Simulation summary

| crystal | space group | system | theory | remark | result | experiment |
|---|---|---|---|---|---|---|
| gallium(III) nitride | - | Cd_Ga–Mg_Ga pair | HSE | - | acceptor level (0/-) above Ev 0.36 eV; acceptor level (0/-) below Ec 2.84 eV; double acceptor level (-/2-) above Ev 1.14 eV; double acceptor level (-/2-) below Ec 2.06 eV | - |
| WZ gallium(III) arsenide | - | Si_Ga defect | HSE | - | donor level (+/0) above Ev 1.34 eV; donor level (+/0) below Ec 0.00 eV | GaAs (cubic, F-43m): defect level below the conduction band = 6 meV (for Si, 298 K, donor); GaAs (phase not stated): defect level below the conduction band = 0.006 eV (for Si, 4 K, donor, optical and photoconductivity) |
| 1T-HfS2 | P-3m1 | Al on Hf's site | r2SCAN+rVV10 with HSE06 band edges | further charges may be stable | acceptor level (0/-) above Ev 0.19 eV; acceptor level (0/-) below Ec 1.67 eV | - |
| alpha-germanium monotelluride | R3m, #160 | In_Ge defect | r2SCAN+rVV10 with HSE06 band edges | further charges may be stable | acceptor level (0/-) above Ev 0.09 eV; acceptor level (0/-) below Ec 0.63 eV | - |
| MgCd2Te3 | Cc | Li on Mg's site | r2SCAN+rVV10 with HSE06 band edges | - | donor level (+/0) above Ev 0.03 eV; donor level (+/0) below Ec 2.12 eV; acceptor level (0/-) above Ev 0.10 eV; acceptor level (0/-) below Ec 2.05 eV | - |
| caesium hexafluorozirconate | P-3m1, #164 | H_i defect | DD-RSH-CAM | - | transition level (+/-) above Ev 9.21 eV; transition level (+/-) below Ec 4.09 eV | - |
| Rb2AgNbS4 | Fddd | F on S's site | HSE | - | donor level (+/0) above Ev 1.82 eV; donor level (+/0) below Ec 1.31 eV; acceptor level (0/-) above Ev 2.85 eV; acceptor level (0/-) below Ec 0.28 eV | - |
| CaZn2Sb2 | P-3m1 | C on Sb's site | HSE | - | acceptor level (0/-) above Ev 0.00 eV; acceptor level (0/-) below Ec 0.50 eV | - |
| monoclinic hafnium dioxide | - | La_Hf–H_i pair | PBE0 | - | donor level (+/0) above Ev 0.89 eV; transition level (0/2-) above Ev 4.57 eV | - |
| wurtzite-stannite Cu2CdSiS4 | - | Li_Cd defect | HSE | - | acceptor level (0/-) above Ev 0.13 eV; acceptor level (0/-) below Ec 2.20 eV | - |
| monoclinic In2MoO4(TeO3)2 | P21/c | Pr substitutional on In, site 4e at 0.03 0.21 0.19 | r2SCAN+rVV10 with HSE06 band edges | 4f levels left out | transition level (2+/0) above Ev 1.34 eV; transition level (2+/0) below Ec 2.58 eV | - |
| Cs2RbInP2 | Ibam, #72 | C_P defect | DD-RSH-CAM | - | triple donor level (3+/2+) above Ev 0.01 eV; triple donor level (3+/2+) below Ec 1.90 eV; double donor level (2+/+) above Ev 0.63 eV; double donor level (2+/+) below Ec 1.29 eV; donor level (+/0) above Ev 1.04 eV; donor level (+/0) below Ec 0.88 eV | - |
| chalcopyrite CuGaS2 | I-42d | interstitial H | r2SCAN with HSE06 band edges | further charges may be stable | transition level (+/-) above Ev 1.27 eV; transition level (+/-) below Ec 0.88 eV | - |
| perovskite YGaO3 | - | Mg_Ga defect | r2SCAN with HSE06 band edges | - | acceptor level (0/-) above Ev 0.87 eV; acceptor level (0/-) below Ec 4.95 eV | - |
| Ga4TiO8 | C2/m, #12 | Ga_i defect | r2SCAN with HSE06 band edges | further charges may be stable | transition level (3+/+) above Ev 3.16 eV; transition level (3+/+) below Ec 1.10 eV | - |
| h-BN | P63/mmc | C on B's site next to a vacancy of B | PBE0 | - | acceptor level (0/-) above Ev 2.99 eV; double acceptor level (-/2-) above Ev 4.39 eV | - |
| HgZn2Se3 | Cc, #9 | F_Se defect, on the 4a site, fractional coordinates 0.14, 0.09, 0.4 | HSE | - | transition level (+/-) above Ev 1.26 eV; transition level (+/-) below Ec 0.18 eV | - |
| chalcopyrite GaAs0.5P0.5 | - | Mg_Ga defect | HSE | - | acceptor level (0/-) above Ev 0.04 eV; acceptor level (0/-) below Ec 2.02 eV | - |
| Sn2O(SO4) | P-421c | Sb on Sn's site, site 8e at 0.01 0.16 0.13 | HSE | - | transition level (+/-) above Ev 3.13 eV; transition level (+/-) below Ec 1.46 eV | - |
| monocalcium gallate | P21/c, #14 | Ca_i defect | HSE | further charges may be stable | double donor level (2+/+) above Ev 4.69 eV; double donor level (2+/+) below Ec 0.19 eV; donor level (+/0) above Ev 4.83 eV; donor level (+/0) below Ec 0.05 eV | - |
| kyanite-type Al2GeO5 | P-1 | O vacancy, site 2i at 0.25 0.51 0.73 | HSE | further charges may be stable | transition level (2+/0) above Ev 2.65 eV; transition level (2+/0) below Ec 3.38 eV | - |
| CaZn3O4 | Cm, #8 | F_O defect, on the 2a site, fractional coordinates 0.57, 0, 0.25 | r2SCAN with HSE06 band edges | - | donor level (+/0) above Ev 2.98 eV; donor level (+/0) below Ec 0.04 eV | - |
| Ge4SeS3 | P-1 | Ga on Ge's site, site 2i at 0.38 0.25 0.88 | HSE | further charges may be stable | transition level (+/-) above Ev 0.56 eV; transition level (+/-) below Ec 1.09 eV | - |
| zircon-type ZrSiO4 | - | P_Si–Y_Zr pair | r²SCAN | - | transition level (0/2-) above Ev 5.03 eV | - |
| burpalite (Na2CaZrSi2O7F2) | - | N_O defect, crystallographic site 4e, x/a = 0.13, y/b = 0.65, z/c = 0.84 | HSE | - | donor level (+/0) above Ev 1.21 eV; donor level (+/0) below Ec 5.53 eV; acceptor level (0/-) above Ev 2.41 eV; acceptor level (0/-) below Ec 4.32 eV | - |
| beta-tin(II) tetraborate | - | Cl_O defect, on the 2a site, fractional coordinates 0, 0.77, 0.34 | DD-RSH-CAM | further charges may be stable | donor level (+/0) above Ev 5.07 eV; donor level (+/0) below Ec 0.82 eV; acceptor level (0/-) above Ev 5.45 eV; acceptor level (0/-) below Ec 0.44 eV | - |
| A-type dysprosium(III) oxide | - | Dy_i defect | HSE | 4f levels left out | triple donor level (3+/2+) above Ev 4.25 eV; triple donor level (3+/2+) below Ec 1.50 eV; double donor level (2+/+) above Ev 4.53 eV; double donor level (2+/+) below Ec 1.22 eV; donor level (+/0) above Ev 5.08 eV; donor level (+/0) below Ec 0.67 eV | - |
| lead zirconate titanate 50/50 | R3m, #160 | Mo_Ti defect | HSE | - | double donor level (2+/+) above Ev 2.16 eV; double donor level (2+/+) below Ec 1.75 eV; donor level (+/0) above Ev 2.53 eV; donor level (+/0) below Ec 1.37 eV; acceptor level (0/-) above Ev 2.70 eV; acceptor level (0/-) below Ec 1.20 eV | - |
| ordered Sc0.125Ga0.875N | Cm, #8 | vanadium dopant on a scandium site | r2SCAN with HSE06 band edges | further charges may be stable | double donor level (2+/+) above Ev 1.70 eV; double donor level (2+/+) below Ec 1.68 eV; donor level (+/0) above Ev 2.33 eV; donor level (+/0) below Ec 1.05 eV | - |
| SrSnV2O8 | C2/c, #15 | v_Sn defect | r2SCAN with HSE06 band edges | further charges may be stable | triple donor level (3+/2+) above Ev 0.32 eV; triple donor level (3+/2+) below Ec 4.54 eV; double donor level (2+/+) above Ev 0.73 eV; double donor level (2+/+) below Ec 4.12 eV; donor level (+/0) above Ev 1.41 eV; donor level (+/0) below Ec 3.44 eV | - |
| Cd2SiAs4 | Pnma, #62 | Se_As defect, 4c lattice site at (0.1, 0.25, 0.96) in reduced coordinates | DD-RSH-CAM | further charges may be stable | donor level (+/0) above Ev 0.76 eV; donor level (+/0) below Ec 0.02 eV | - |
| KCuS | Pnma, #62 | H_i defect | r2SCAN+rVV10 with HSE06 band edges | - | donor level (+/0) above Ev 0.85 eV; donor level (+/0) below Ec 2.09 eV; acceptor level (0/-) above Ev 1.81 eV; acceptor level (0/-) below Ec 1.13 eV | - |